When Sr$_2$Am(PO$_4$)$_2$ in R$\bar{3}$m is calculated with DFT-r2SCAN, the hole mass (in the ab plane) is 24 m_e. We ran DFT-r2SCAN on NbPd6Te in P4/mmm and found that its shear modulus is 43.1 GPa, its Young's modulus is 118 GPa, its Poisson ratio is 0.37, its density is 11 g/cm³, its hydrostatic bulk modulus is 155 GPa and its universal anisotropy index is 1.0. We ran r2SCAN+rVV10 on LaGa$_2$Bi in P4/mmm and found that its resistivity times mean free path along worst axis is 17.6 ×10⁻¹⁶ Ω m². We ran DFT-r2SCAN on MoPd5Ag2 in I4/mmm and found that its plasma frequency is 3.44 eV, its rms Fermi velocity is 3.38 ×10⁵ m/s, its resistivity times mean free path is 15.8 ×10⁻¹⁶ Ω m², its lowest plasma frequency is 2.68 eV, its highest plasma frequency is 3.77 eV and its resistivity times mean free path along best axis is 13.6 ×10⁻¹⁶ Ω m². When Sc$_2$Cu$_5$Al$_5$ in Pmmm is calculated with DFT-r2SCAN, the colour CIELAB (L*) is 77, the colour CIELAB (a*) is 1, the colour CIELAB (b*) is 0.00 and the colour CIELAB (C*) is 1. When Rb$_2$USCl$_5$ in I4mm is calculated with r2SCAN+U, the distance to the next valence band of its spin is 0.00 eV. When Ca$_2$Fe$_2$CP$_2$ in C2/m is calculated with DFT-r2SCAN, the bulk modulus is 73 GPa. We ran DFT-r2SCAN on RhIrP6 in C2/m and found that its volume is 16 Å³ per atom. When CdHfTeO$_6$ in P$\bar{3}$1c is calculated with DFT-r2SCAN, the electron effective mass is 0.40 electron masses. When Ag3Zn8 in C2/m is calculated with DFT-r2SCAN, the states at the Fermi level is 0.21 per eV per atom. We ran DFT-r2SCAN on Ca$_2$Rh$_2$In in Immm and found that its elastic constant (C44) is 19.3 GPa, its elastic constant (C55) is 37.5 GPa and its elastic constant (C66) is 40.2 GPa. When LaPd2In2 in P21/m is calculated with DFT-r2SCAN, the permittivity at 633 nm (ε1) is -7.0 and the permittivity at 633 nm (ε2) is 14.